## (001) HfCo4Ge6 surface (#121), 12.8 Å film
HSE06 results
work function φ: 5.10 eV

## MgCu3Zn2, (10-10) slab, about 11 Å thick, with Pt for the outermost Cu
PBEsol results
work function φ: 4.57 eV